DFT results

We ran mBEEF on Sn on the Ru site (Sn$_{\mathrm{Ru}}$) in CuRuO$_4$ (Pnc2, #30) (1-in-4 replacement) (remark: doubtful: a missing or small moment may come from starting with too little spin, or none) and found that its mean density of states in a window of roughly ±0.4 eV centred on E$_F$ is 0.559 states/eV per atom. We ran TM on RhScGe (P$\bar{6}$2m, #189) and found that its mean density of states in a window of roughly ±0.4 eV centred on E$_F$ is 0.439 states/eV per atom. When Y on the Lu site (Y$_{\mathrm{Lu}}$) in M'-TaLuO$_4$ (1-in-4 replacement) is calculated with GGA-PBEsol, the energy of substitution is -0.28 eV. We ran r²SCAN on Fe$_4$V$_3$TaP$_4$ (Pm, #6) and found that its volume per atom is 11.5 Å^3/atom. We ran GGA-PBEsol on a neutral Al-site vacancy (V$_{\mathrm{Al}}$) in AlIn$_2$ScN$_4$ (P3m1, #156) (simulation box of 32 atoms) (remark: doubtful: the moment doesn't fit the electron count, so bands are partly filled on this k-mesh) and found that its net μ$_{spin}$ per cell is 1.249 μB and its largest local spin magnetic moment μ$_{spin}$ is 0.392 μB. When the (100) surface of FePd3 (I4/mmm) (7.7 Å film) is calculated with r²SCAN, the average nearest-neighbor distance ⟨d$_{NN}$⟩ is 2.616 Å, the geometric slab thickness excluding atomic radii is 5.908 Å and the min. internuclear distance is 2.575 Å. When a neutral Y-site vacancy (V$_{\mathrm{Y}}$) in Zn$_4$YMg (P6/mmm, #191) (36-atom simulation cell, with respect to the elemental phases) is calculated with r²SCAN, the formation enthalpy is 3.49 eV. When C on the P site (C$_{\mathrm{P}}$) in CaPS$_3$ (P2$_1$/c, #14) (1-in-8 replacement) is calculated with r2SCAN50, the theoretical gap between the highest occupied and lowest unoccupied levels is 4.492 eV, the net μ$_{spin}$ per cell is 1 μB and the largest local spin magnetic moment μ$_{spin}$ is 0.334 μB.